Cu4PtNi2Al (R-3m, no. 166) was studied in PET-OMat-S (machine-learned potential), where its lowest Γ-point phonon frequency excluding acoustic modes (imaginary reported as negative) equals 80.83 cm^-1.

CdSn5S6 (Pm, no. 6) (+1.5% biaxial strain in the (010) plane, other dimensions held) was studied in r2SCAN meta-GGA, where its directional harmonic mean hole mass ⟨1/m_h*⟩⁻¹ equals 0.409 mₑ.